Crystal; Symmetry; Theory; Remark; Net moment [μB/atom]
Fe5Pt4Pd; Pmmm, orthorhombic; PBEsol+SOC; -; 1.6
Fe2Al3; I4/mmm, tetragonal; rMS-RPBEl; doubtful; 0.0